With rVV10, we obtain for Si2Sb2TeSe5 [No. 1] a harmonic mean of the directional hole effective masses of 0.330 m_0, a Voigt–Reuss–Hill shear modulus of 14.03 GPa, an aggregate Young's modulus Y (VRH) of 36.28 GPa, a highest phonon frequency at q = 0 for the cell used in the calculation of 501.4 1/cm, a ΔE_mix vs. R-3 SiSbTe3 and R-3 SiSbSe3 of 3.250 meV per atom and a Poisson's ratio (Voigt–Reuss–Hill average) of 0.293.
With PBEsol, we obtain for Zn3MgTe2SSe [No. 38] a harmonic mean of the directional hole effective masses of 0.242 m_0, a Voigt–Reuss–Hill shear modulus of 22.06 GPa, an aggregate Young's modulus Y (VRH) of 58.24 GPa, a highest phonon frequency at q = 0 for the cell used in the calculation of 348.5 1/cm, a ΔE_mix vs. Amm2 MgZn3S3Se and Amm2 MgZn3Te3Se of -4.454 meV per atom and a Poisson's ratio (Voigt–Reuss–Hill average) of 0.320.
Calculations on SnZnCuLiS2Se2 [No. 1] with TASK yield a harmonic mean of the directional hole effective masses of 0.699 m_0.
With r2SCAN+rVV10, we obtain for CdB2GeO6 [R-3] (remark: doubtful) a harmonic mean of the directional hole effective masses of 1.633 m_0.
Calculations on InB5P6 [No. 146] with v2-sregTM yield a harmonic mean of the directional hole effective masses of 0.355 m_0.
Calculations on Cs4SnPb3Sb4 [P3m1] with r2SCAN yield a harmonic mean of the directional hole effective masses of 0.285 m_0, a highest phonon frequency at q = 0 for the cell used in the calculation of 150.5 1/cm and a ΔE_mix vs. P3m1 CsSnSb and P3m1 CsPbSb of 0.653 meV per atom.
Calculations on PbSrSO6 [No. 149] with r2SCAN (remark: doubtful) yield a harmonic mean of the directional hole effective masses of 4.689 m_0.
With HSEsol, we obtain for Mg2SiGePSb3 [No. 1] a harmonic mean of the directional hole effective masses of 0.217 m_0.
With PBEsol, we obtain for Ga3BP4 [Amm2] a harmonic mean of the directional hole effective masses of 0.228 m_0, a Voigt–Reuss–Hill shear modulus of 63.07 GPa, an aggregate Young's modulus Y (VRH) of 155.4 GPa, a Poisson's ratio (Voigt–Reuss–Hill average) of 0.232 and an empirical Vickers hardness estimate of 9.523 GPa.
Calculations on In2GaLaO6 [No. 148] with r2SCAN+rVV10 (remark: doubtful) yield a harmonic mean of the directional hole effective masses of 1.799 m_0.
With r2SCAN, we obtain for MgSrBaP2 [No. 36] a harmonic mean of the directional hole effective masses of 0.474 m_0.
Calculations on RhLuH6 [No. 166] with PBEsol yield a harmonic mean of the directional hole effective masses of 0.197 m_0, a Voigt–Reuss–Hill shear modulus of 50.15 GPa, an aggregate Young's modulus Y (VRH) of 126.7 GPa, a C11 of 178.9 GPa and a C12 of 49.09 GPa.